Q: What does r2SCAN give for Co replacing Al at the coincident-site interface formed by Al-terminated θ-CuAl$_{2}$(001) and O-terminated α-quartz SiO$_{2}$(0001) (substituting on the most compressed Al site, one solute atom per 1.08 nm², matched at 3:5 surface cells, rotated by 15°, SiO$_{2}$ strained by 3.5% and -0.4%) (remark: not checked against measurements; an idealized interface, with no sites tried inside the SiO2; the partner has distorted; may depend strongly on the coverage)?
A: The segregation energy from a substitutional site in bulk CuAl2 (negative if bound) is -0.82 eV.